{"compound": "RhIrFeSc", "space_group": "F4̄3m", "method": "PBEsol", "bulk modulus K [GPa]": 198}
{"compound": "CoFe₂Mn₂", "space_group": "R3̄m", "system": "(0001) surface, slab thickness = 9.9 Å", "method": "MEAM (force field)", "surface formation energy [J/m2]": 1.25}